Calculated properties

[DFT (PBEsol)] ScTiGe in P4/nmm: magnetic moment = 0.0 μB per atom
[r2SCAN meta-GGA] Ca(N3)2 in Fddd: magnetic moment = 0.0 μB per atom